First-principles data

We ran HSE06 hybrid DFT on neutral He<sub>i</sub> in cubic Cr<sub>2</sub>Ru (No. 227) (24-atom supercell, Ru-rich conditions) (remark: doubtful: it includes the strain energy of another functional's geometry) and found that its defect formation enthalpy ΔH<sub>f</sub> is 4.95 eV.

We ran WC on the (110) surface of MgRh2Al (P4/mmm) (6.4 Å film) (remark: doubtful: it includes the strain energy of another functional's geometry) and found that its E<sub>surf</sub> is 2.16 J m-2.

We ran r2SCAN meta-GGA on Ga2TeSe2 (P1) (remark: doubtful) and found that its CBM effective mass is 0.18 m_0.

When S<sub>P</sub> (site 1 of 2) in trigonal Al<sub>3</sub>P<sub>2</sub>Sb (No. 156) (1 out of 18) is calculated with HSE06 hybrid DFT, the calculated largest energy gap near the Fermi level is 0.842 eV and the calculated energy of the lowest unoccupied state relative to the highest occupied state is 0.000 eV.

We ran PET-MAD-S 1.6 (machine-learned potential) on P substituting for C (site 3 of 4) in Hf2TiC3 (P-3m1) (1 in 24) and found that its substitutional energy is 0.63 eV.

When triclinic Rb<sub>2</sub>AlGaSe<sub>3</sub>S (No. 1) is calculated with DFT (PBEsol), the bulk modulus B is 15 GPa.

We ran AM05 on O<sub>F</sub> (next to 8 F, 1 La, 1 Na and 2 Sr) in trigonal NaSrLaF<sub>6</sub> (No. 143) (with 16.7% oxygen) and found that its total spin magnetic moment of the cell is 1 μB and its largest on-site spin moment is 0.718 μB.

When Li substituting for Pt in Pt2CuAl (P4/mmm) (1 in 16) is calculated with r²SCAN+SOC (remark: doubtful: it includes the strain energy of another functional's geometry), the substitutional energy is 0.61 eV.

When Hf2ZrTiN4 (R-3m) is calculated with r²SCAN+rVV10, the formation energy per atom is -1.99 eV/atom.

When rhombohedral AuSn<sub>2</sub>Sb(11-20) surface (No. 166) (thickness t = 8.4 Å) is calculated with DFT (PBEsol), the E<sub>surf</sub> is 0.60 J m-2.

We ran DFT (PBEsol) on monoclinic BaLa<sub>8</sub>Ir<sub>4</sub>(110) surface (No. 12) (thickness t = 8.2 Å) and found that its near-Fermi-level density of states (DOS, window half-width ≈ 0.2 eV) is 0.912 states/eV per atom.

We ran HSE06 hybrid DFT on trigonal CdHgTe<sub>2</sub> (No. 156) and found that its a is 4.637 angstrom, its unit cell dimension c is 15.20 angstrom, its mass density is 6.667 g/cc, its average distance from each atom to its closest neighbor is 2.841 angstrom and its shortest interatomic distance is 2.840 angstrom.

When hexagonal Sr<sub>2</sub>H<sub>3</sub>NO<sub>6</sub> (No. 189) is calculated with DFT-LDA, the calculated largest energy gap near the Fermi level is 2.968 eV and the calculated energy of the lowest unoccupied state relative to the highest occupied state is 2.968 eV.

We ran r2SCAN meta-GGA on trigonal Ga<sub>2</sub>AlNP<sub>2</sub> (No. 156) and found that its a is 3.642 angstrom and its unit cell dimension c is 17.97 angstrom.

When Co2NiPtCu6 (Pm) is calculated with PET-OMat-S (machine-learned potential), the Voigt–Reuss–Hill shear modulus is 65.05 GPa, the Young's modulus E in the Hill approximation is 172.8 GPa, the frequency of the highest optical mode at Γ in the computed cell is 272.7 cm^-1, the CoNiCu<sub>3</sub>–CoPtCu<sub>3</sub> mixing energy (R3m endmembers as reference) is -19.34 meV atom⁻¹, the Poisson's ratio (Hill) is 0.328 and the isotropic aggregate V<sub>P</sub> is 4.931 km/s.

When Mg4Zr5 (I4/mmm) is calculated with PET-OMat-S (machine-learned potential) (remark: without LO-TO splitting), the maximum zone-center phonon frequency (no LO-TO splitting) is 259 cm^-1.